Simulation summary

SrZrPd6 in P4/mmm was studied in r2SCAN, where its average atomic basin volume of strontium from Bader analysis equals 15.1 Å³, its average atomic basin volume of zirconium from Bader analysis equals 12.5 Å³ and its average atomic basin volume of palladium from Bader analysis equals 18.4 Å³.
Sc2RhZn in Pmma was studied in r2SCAN, where its ΔH_f equals -0.73 eV/atom.
Rb3Li(SeO3)2 in P-3m1 was studied in r2SCAN, where its hull distance equals 55 meV atom⁻¹, its E_coh per atom equals 3.71 eV/atom and its theoretical density equals 3.86 g/cm3.
henmilite (Ca2Cu[B(OH)4]2(OH)4) was studied in r2SCAN+U, where its ΔH_f equals -1.72 eV/atom.
LaPd3Ge in Cmcm was studied in r2SCAN, where its resistivity × MFP, worst axis equals 24.0 ×10⁻¹⁶ Ω m².
Ca2Pt5InAl2 in P4/mbm was studied in r2SCAN, where its calculated SOC-corrected band gap equals 0.00 eV.
GaOF in P21/c was studied in r2SCAN, where its mean atomic volume equals 11.8 A^3/atom.
Within r2SCAN, Mg2Ta2Ir3 in R-3m is found to have a shear modulus of 73.3 GPa, a Young's modulus of 190 GPa, a lateral contraction ratio ν of 0.29, a theoretical density of 13.3 g/cm3, a bulk modulus (K) of 147 GPa and a universal elastic anisotropy (A_U) of 0.46.
Ni2Ru in C2/m was studied in r2SCAN, where its resistivity × MFP, worst axis equals 10.0 ×10⁻¹⁶ Ω m² and its degree of transport spin polarisation equals -4 %.
BaFeSi4O10 in P4/ncc was studied in r2SCAN+U, where its elastic tensor component C11 equals 166 GPa, its elastic tensor component C12 equals 97.4 GPa, its elastic tensor component C13 equals 59.5 GPa, its elastic tensor component C33 equals 93.6 GPa, its elastic tensor component C44 equals 18.7 GPa and its elastic tensor component C66 equals 47.1 GPa.
Within r2SCAN, NaBe2F5 in C2 is found to have a ΔH_f of -3.36 eV/atom.
2H-PbI2 was studied in HSE06, where its calculated energy gap equals 2.93 eV. Measurements on it find a band gap of 2.3 eV (hexagonal, 300 K, direct).
La2Sc3Si4 in Pnma was studied in r2SCAN, where its plasma frequency equals 1.45 eV, its √⟨v_F²⟩ equals 1.56 ×10⁵ m/s, its ρλ equals 39.7 ×10⁻¹⁶ Ω m², its min. plasma freq. equals 1.24 eV, its maximum Drude plasma frequency equals 1.62 eV and its ρλ along the most favorable axis equals 34.0 ×10⁻¹⁶ Ω m².
AgInSnSe4 in Imma was studied in r2SCAN+rVV10, where its band gap pressure coefficient equals 44.9 meV/GPa, its calculated band gap volume deformation potential equals -2.81 eV, its calculated volume deformation potential of the minimum direct band gap equals -3.13 eV and its bulk modulus (K) equals 62.5 GPa.
MnVF6 in P-1 was studied in r2SCAN+U, where its number of 3d electrons per manganese atom in filled states equals 5.1, its occupied Mn 3d band center relative to the valence band maximum equals -1.77 eV, its number of 3d electrons per vanadium atom in filled states equals 2.7, its occupied V 3d band center relative to the valence band maximum equals -4.19 eV, its number of 2p electrons per fluorine atom in filled states equals 5.6 and its occupied F 2p band center relative to the valence band maximum equals -4.43 eV.
BaIr2Sn2 in I4/mmm was studied in r2SCAN, where its bulk modulus K equals 111 GPa.